Simulation summary

We ran ωB97X-D3(BJ) on the gas-phase elimination of N,N'-dimethylacetamidine from Rh(Me-amd)(CO)2 + CH3SH, forming Rh(CH3S)(CO)2 (HMe-amd: N,N'-dimethylacetamidine, Me-amd: N,N'-dimethylacetamidinate) and found that its newly formed Rh–S bond distance in product 1 is 2.26 angstrom, its Mayer's bond order for the new rhodium-sulfur bond in the first-listed product is 0.79, its q_Hirshfeld(Rh) in product 1 is 0.16 e, its length of the newly formed H–N bond in the second product is 1.00 angstrom and its MBO of the newly formed H–N bond in product 2 is 0.97.
When W-site-doped 2H-WSe2 (P63/mmc) with an atomic ratio Os/(W + Os) of 4.17% (6.7×10²⁰ cm⁻³) (bulk layered crystal, periodic neutral dopants, undoped r2SCAN+rVV10 lattice, site symmetry mm2, no SOC) is calculated with r2SCAN on r2SCAN+rVV10 geometries (remark: not checked against measurements), the change in VBM energy due to doping, with the host atom cores as reference is -0.087 eV, the spectral weight retained by the valence band edge is 86 %, the fraction of the valence band edge state on osmium is 4.9 %, the ΔEC on doping (host-core aligned) is -0.061 eV, the unfolded spectral weight of the conduction band minimum is 83 % and the fraction of the conduction band edge state on osmium is 7.7 %.
We ran ωB97X-D3(BJ) on a ligand-exchange intermediate for TaH(CH3)2Cl2(g) + BH3(g) → TaH2(CH3)Cl2(g) + BH2CH3(g) (in the singlet state, with the new bonds and those yet to be cleaved) and found that its S_rel (298 K, 1 bar, separated reactants as zero) is -176.3 J/(mol K), its d(Ta–B) of the additional bond between the reactants is 2.25 angstrom, its MBO of the extra Ta–B bond between the two reactants is 0.58, its d(Ta–H) of the additional bond between the reactants is 2.00 angstrom, its MBO of the extra Ta–H bond between the two reactants is 0.33 and its Hirshfeld charge of the first reactant fragment is 0.10 e.
We ran hybrid DFT (HSE06) on Mn on the Al site in aluminum nitride (spin-polarized, total moment 4 μB at charge state 0 and 5 μB at charge state -1) (remark: such values missed their lab check) and found that its energy released on relaxing charge state 0 from the equilibrium geometry of charge state -1 to its own is 0.81 eV, its Huang–Rhys factor on the q = 0 potential energy surface, starting from the q = -1 structure is 11, its effective vibrational energy ħΩ of the charge 0 state along the 0/-1 configuration coordinate is 64 meV, its energy released on relaxing charge state -1 from the equilibrium geometry of charge state 0 to its own is 0.87 eV, its Huang–Rhys factor on the q = -1 potential energy surface, starting from the q = 0 structure is 13 and its effective vibrational energy ħΩ of the charge -1 state along the 0/-1 configuration coordinate is 60 meV.
We ran hybrid DFT (HSE06) on S at a substitutional site in germanium (most stable geometry for each charge state) and found that its formation energy change ΔE_form of the defect in charge state 0 for a -1.5% hydrostatic change in cell volume is 13 meV, its formation energy change ΔE_form of the defect in charge state 0 for a +1.5% hydrostatic change in cell volume is -18 meV, its strain-induced change in formation energy of the defect in charge state 0, most favourable orientation, (001) biaxial strain of -2% is -13 meV, its strain-induced change in formation energy of the defect in charge state 0, most favourable orientation, (001) biaxial strain of +2% is -63 meV, its formation energy at -1% strain under [110] uniaxial stress relative to the unstrained crystal, charge state 0, energetically most favourable orientation is -39 meV and its formation energy at +1% strain under [110] uniaxial stress relative to the unstrained crystal, charge state 0, energetically most favourable orientation is -55 meV.
When interstitial W in ScAl7N8 (Cm) (an ordered alloy) is calculated with hybrid DFT (HSE06), the nearest-neighbor W-N distance (charge state -2) is 2.10 angstrom.
When SiI3CH3 adsorbed on Si/Ti-terminated C54-TiSi2(131) (axes a < b < c) is calculated with optB88-vdW//rev-vdW-DF2 (remark: the same calculation in rev-vdW-DF2 missed its lab check; an adsorbate has partly split; some starts fell apart, so it may be short-lived), the binding energy to the surface (negative if bound) is -2.72 eV and the E_form using CH4, SiH4, HI and H2 gases as references is -4.73 eV.
We ran r2SCAN+rVV10 on the reaction HCl(g) → Cl(surface) + 1/2 H2(g) on initially bare diamond(100), with symmetric dimers (2×1), after adsorbing 11.9 Cl per nm² (1.01 nm² cell) (remark: this method missed its lab check on metals; r2SCAN+rVV10's magnetism here may be an artefact) and found that its mean reaction energy between zero coverage and this coverage is -0.52 eV.
When the reaction Si-N + HCl → Si-Cl + H-N of one molecule with one Si-N bond in hydrogenated amorphous silicon carbonitride (SiCN:H) with 21% H (modelled as Si46N32C26H28) (at one 1.73 Å bond picked as typical, with the attacked Si bonded to 1 H, 2 N and 1 C, and the leaving N to 3 Si at angles of 123° and 126° to the bond) is calculated with r2SCAN+rVV10 (remark: this method missed its lab check on reaction energies; the glass is a bond-switching model; other bonds change too; this glass's gap and easiest reactions may be those of defects; the molecule splits at another bond first; the attacked bond doesn't fully break), the Gibbs free energy of reaction at 25 °C with each gas at 1 bar is 2.95 eV, the Gibbs free energy of reaction at 400 °C with each gas at 1 bar is 3.59 eV and the Gibbs free energy of reaction at 900 °C with each gas at 1 bar is 4.43 eV.
We ran DD-PBE0 on oxygen interstitial (O_i) in low-density amorphous InGaZnO4, density 5.53 g/cc (site-averaged value) (remark: a learned potential made the glass; not checked against measurements; it may sooner change its charge at some sites; a lower hop is often missed) and found that its lowest single-hop barrier (charge -2, the spare oxide ion moves on) is 1.01 eV.
When the reaction Si3H8* → SiH3SiH2* + SiH3* on Si-terminated PtSi(011) (axes b < a < c) precovered with 6.3 Cl per nm² (cell cross-section 1.58 nm^2) is calculated with rev-vdW-DF2 (remark: this method missed its lab check on clean surfaces' barriers; the clean surface was searched harder than the layer), the transition-state energy relative to that on the clean surface, both referenced to the gas phase is 1.36 eV.
When the binding of the C6H8N3O2⁻ anion to [Zn(H2O)6]²⁺ yielding [Zn(C6H8N3O2)(H2O)3]⁺ + 3 H2O in water (ligand, in any protonation state: L-histidinate) is calculated with ωB97M-V/C-PCM//B3LYP-D4 with no outer waters (remark: the same calculation in ωB97M-V/SMD missed its lab check), the log stability constant (log₁₀ K) at 25 °C is 22.3.
When La,Mo-codoped polar orthorhombic Hf0.5Zr0.5O2 (Pca2₁) with 12.5% La and 6.25% Mo on the cation sites (zero external stress, random alloy modelled by one Hf13Zr13La4Mo2O64 SQS) is calculated with hybrid DFT (HSE06) (remark: not checked against measurements; the polar phase is strongly distorted; uncertain, as one strain is very soft), the B_VRH is 77 GPa and the arithmetic mean of the Voigt and Reuss shear moduli is 47 GPa.
When an O atom (bonded to 2 Ga and 1 Zn; 2.64 Å from the defect) at an O vacancy holding two H (charge 0; as two H on metals; the missing O was bonded to 2 In, 1 Ga and 1 Zn; nearest metals Zn at 2.1 Å, In at 2.2 Å, Ga at 2.3 Å, In at 2.4 Å and In at 3.3 Å) in amorphous phase of In-Ga-Zn-O with 1:2:1 cation stoichiometry is calculated with DFT (r2SCAN) (remark: such values missed their lab check; a learned potential made the glass), the ¹⁷O QCC (C_Q) is 6.09 MHz and the η (EFG) is 0.57.
When P on Ga's site at the As core of the 30° Shockley partial in GaAs (F-43m) (Burgers vector 1/6⟨112⟩, line along ⟨110⟩, glide plane (111), core structure: glide set, with its core atoms paired along the line, one defect per 16.0 Å of line) is calculated with dielectric-dependent r2SCAN hybrid on r2SCAN geometries (remark: the same calculation in r2SCAN missed its lab check in Si), the dislocation binding energy with the Fermi level at the middle of the band gap, positive if attractive, defect charge +2 in the bulk and 0 at the dislocation core is 0.89 eV.
We ran ωB97M-V/SMD//B3LYP-D4 on the second intermediate in the aqueous cleavage of the Ti-O bond of Ti(OH)3-OSi(OH)3 (a cluster model of a silicate of Ti) by HCl (3 further explicit waters, etchant at 1 mol/L, its parts already together, a path on which the metal first binds the new group; at this point: with the bond whole and a new group other than water on the metal) and found that its WBI of the Ti–O bond to the leaving group is 0.11.
We ran rev-vdW-DF2//r2SCAN+rVV10 on the ligand transfer O* + MoF6 → O-MoF5* + F*, which hands F to a top Sn atom (originally bonded to 5 O) on (110) face of rutile SnO2 without adsorbates (1.29 nm^2 surface supercell) (remark: not checked against measurements; sensitive to the slab's thickness) and found that its initial-state adsorption energy E_ads (negative values indicate binding) is -1.14 eV, its ΔE from the separated reactants to the product is -1.61 eV and its reaction energy from the separated reactants to the product, at the best site found is -1.85 eV.
When the exchange reaction NbI5(g) + SiH(CH3)3(g) → NbHI4(g) + SiI(CH3)3(g) is calculated with ωB97M-V//ωB97X-D3(BJ) (remark: not checked against measurements), the ΔHr(T = 298 K) is -31.9 kJ/mol, the reaction free energy ΔG at 100 °C and 1 bar is -35.6 kJ/mol, the reaction free energy ΔG at 200 °C and 1 bar is -37.0 kJ/mol, the reaction free energy ΔG at 300 °C and 1 bar is -38.6 kJ/mol and the reaction free energy ΔG at 400 °C and 1 bar is -40.2 kJ/mol.
We ran hybrid DFT (HSE06) on a Si dangling bond (backed by three Si, a centre of the Pb family) near the interface of SiO2 on Si0.75Ge0.25(110) coherently strained to Si (0.9 Å into the Si0.75Ge0.25 from interface 1, total charge -1, reaction: Si-H + H in a bond of the channel → bare Si + H2) (remark: one path at one site in one model; the bonds that change differ from those named; this method missed its lab check) and found that its energy of the initial state relative to the neutral dangling bond alone, H2 in the gas and an electron at the conduction edge of Si0.75Ge0.25 is -0.03 eV, its energy of the transition state relative to the neutral dangling bond alone, H2 in the gas and an electron at the conduction edge of Si0.75Ge0.25 is 0.73 eV and its energy of the final state relative to the neutral dangling bond alone, H2 in the gas and an electron at the conduction edge of Si0.75Ge0.25 is -0.17 eV.
We ran PBEsol with a finer k-mesh on r2SCAN+rVV10 geometries on the Ru/o-ZrO2/Ru stack in short circuit ((111)-oriented Pca2_1 film, (0001)-oriented metal) (6 cation planes thick, hcp Ru strained to fit the film, abrupt single-domain model, polarization counted from cubic fluorite, with 1/2 O added and 1/2 H added for each outermost cation at its top interface, at the bottom electrode) (remark: the same calculation in r2SCAN+rVV10 missed its lab check; includes any change in the interface's bonding) and found that its Φn(P away from electrode) − Φn(P toward electrode) is -0.17 eV.
When an In atom (with a share of the trapped electrons; neighbours O at 2.18 and 2.19 Å; nearest metal Zn at 3.06 Å; 3.56 Å from the defect) at interstitial H (charge -1; as a hydroxyl; nearest metals Zn at 2.4 Å, In at 2.5 Å, Zn at 2.6 Å, Zn at 3.0 Å and In at 3.0 Å) in amorphous In-Ga-Zn oxide (In:Ga:Zn = 2:1:2) is calculated with DFT (r2SCAN) (remark: such values missed their lab check, which had only other elements; a learned potential made the glass; it may ionize in a larger cell; metals trap two of the electrons, and in HSE06 such forms are almost never as stable as charge +1; includes a lasting rearrangement of the glass), the nuclear quadrupole interaction constant C_Q(¹¹⁵In) is 346 MHz and the η (EFG) is 0.44.
When an As atom (bonded to 1 As at 2.51 Å and 2 Ga at 2.52 to 2.56 Å; 0.0 Å from the defect's centre; 0.8 Å into the GaAs from the interface) at an As dangling bond (backed by two Ga) (charge +1; 0.8 Å into the GaAs from the interface) in a stack of Al2O3 on As-terminated GaAs(001) is calculated with HSE06 ΔSCF (remark: atoms' shifts narrowly missed their lab check; one small model of the interface), the ΔEB(As 3d) with respect to the mean EB inside the GaAs without the defect is 0.57 eV.
We ran DFT (r2SCAN) on a Ga atom (bonded to 4 O; 3.55 Å from the defect) at an O vacancy (charge 0; the missing O was bonded to 3 Ga; nearest metals Ga at 1.4 Å, Ga at 1.7 Å, Ga at 2.5 Å, Ga at 3.3 Å and Ga at 3.4 Å) in a-Ga2O3 (remark: such values missed their lab check; a learned potential made the glass) and found that its ⁷¹Ga quadrupole coupling constant (C_Q) is 16.0 MHz and its η (EFG) is 0.21.
When H2 dissociation (H2* → 2 H*) on Rh(211) with 2.8 preadsorbed CH2CHCH2 per nm² (cell cross-section 1.07 nm^2) is calculated with harmonic transition-state theory on RPBE//rev-vdW-DF2 (remark: the barrier may be too high, as the path starts above the reactants' lowest state), the common logarithm of the rate constant of the back reaction in s⁻¹ per site, at 300 °C and unit coverages is 5.8 and the log10 of the reactive sticking probability at 300 °C, assuming no blocking by the layer is -4.7.
When the band of the Ge-O stretch of OH bonded to Ge (mixed with the Ge-O stretch of O bonded to Ge and Hf; the higher in wavenumber of 2 such; one mode per cell) at the reacting site after the step Ge-O-H* + Hf(NMe2)4 → Ge-O-Hf(NMe2)3* + HNMe2 (earlier: GeCl4 binds at O-H and loses Cl as HCl, then H2O replaces the grafted group's Cl with OH, releasing HCl (three times)) on SiO2(101) (α-cristobalite, 4.9 single silanols/nm²) (supercell cross-section 1.6 nm²) is calculated with rev-vdW-DF2 (remark: such values missed their lab check in r2SCAN+rVV10; the product may have lower forms), the harmonic normal-mode frequency is 723 1/cm.
When an ordered alloy with Sc on 1 of 4 Ga sites in GaN (P63mc) (wurtzite structure, neutral Ga3ScN4 cell of symmetry P3m1, Sc fills whole (0001) planes, in shear on (10-10) along [-12-10], other stresses relaxed) is calculated with RPBE (remark: not checked against measurements; a metastable form, as the cell has a lower one with no load; earlier instabilities weren't tested), the ideal shear strength τ_max (first peak of true stress vs. strain) is 12.7 GPa, the engineering shear strain at peak shear stress is 24.5 % and the ideal shear strength change (τ_alloy − τ_host)/τ_host is -31.4 %.
We ran DFT (r2SCAN) on an O atom (bonded to 1 In, 1 Ga and 1 Zn; 3.33 Å from the defect) at an O vacancy holding one H (charge +1; as H on metal; the missing O was bonded to 2 In and 2 Zn; nearest metals Zn at 2.0 Å, In at 2.1 Å, In at 2.4 Å, Zn at 2.5 Å and Zn at 3.5 Å) in amorphous phase of In-Ga-Zn-O with 2:1:3 cation stoichiometry (remark: such values missed their lab check; a learned potential made the glass) and found that its ¹⁷O QCC (C_Q) is 3.11 MHz and its η (EFG) is 0.49.
When gallium and lanthanum co-doped zinc blende AlN, 12.5 at.% Ga and 12.5 at.% La on the cation sublattice (zero external stress, random alloy modelled by one Al36Ga6La6N48 SQS) is calculated with DFT-PBEsol (remark: not checked against measurements), the a-axis length is 4.530 angstrom.
When a free-standing 3 nm thick (010) film of nickel monosilicide (Pnma) (18 atomic layers thick, top surface covered by an ordered nitrogen overlayer at 3.5 atoms nm⁻², T = 300 K, current ∥ [100]) is calculated with DFT (r2SCAN) (remark: not checked against measurements), the ballistic conductance per unit width G/W is 20.3 G₀/nm, the ballistic conductance per unit cross-sectional area is 0.524 ×10¹⁵ S/m², the area-normalized ballistic conductance relative to bulk is 0.809, the fraction of bulk conductivity at the same constant scattering time is 0.646 and the ballistic conductance ratio G/G_clean (same crystallographic direction) is 0.907.
We ran PBE0-D3(BJ) on r2SCAN+rVV10 geometries on the reaction Ge-S + HCl → Ge-Cl + H-S of one molecule with one Ge-S bond in GeS2 (amorphous) (for one representative 2.22 Å Ge–S bond, attacked Ge coordinated by 4 S, leaving S by 2 Ge, Ge–S–Ge angle 106°) (remark: a learned potential made the glass) and found that its calculated Eg (Γ point, unreacted cell without the molecule) is 3.00 eV, its calculated Γ-point electronic gap of the cell in the initial state (molecule in place, not yet reacted) is 3.04 eV, its calculated HOMO–LUMO gap of the transition-state cell at Γ is 2.96 eV and its calculated product-state energy gap of the cell at the Gamma point is 3.08 eV.
We ran hybrid DFT (HSE06) on Ti on the Mg site in magnesium oxide (spin-polarized, total moment 1 μB at charge state +1 and 2 μB at charge state 0) (remark: such values missed their lab check) and found that its energy released on relaxing charge state +1 from the equilibrium geometry of charge state 0 to its own is 1.30 eV, its Huang–Rhys factor on the q = +1 potential energy surface, starting from the q = 0 structure is 16, its effective vibrational energy ħΩ of the charge +1 state along the +1/0 configuration coordinate is 77 meV, its energy released on relaxing charge state 0 from the equilibrium geometry of charge state +1 to its own is 1.31 eV, its Huang–Rhys factor on the q = 0 potential energy surface, starting from the q = +1 structure is 17 and its effective vibrational energy ħΩ of the charge 0 state along the +1/0 configuration coordinate is 76 meV.
We ran r2SCAN+rVV10 on the layered hexagonal polymorph of Al0.67Sc0.33N (kept unbuckled) containing 4.17% zinc in its cation sublattice and 4.17% oxygen in its anion sublattice (zero external stress, random alloy modelled by one Al30Sc16Zn2N46O2 SQS) (remark: not checked against measurements) and found that its relative energy (wurtzite phase = 0) is 83.1 meV per formula unit.